Computed values

CO adsorbed on bare GaP(110), coverage 0.80 per nm², intact by r²SCAN+rVV10 → minimum C-Ga distance between adsorbate C and surface Ga 2.20 Å, largest C-O bond length change, adsorbed minus free molecule -0.002 Å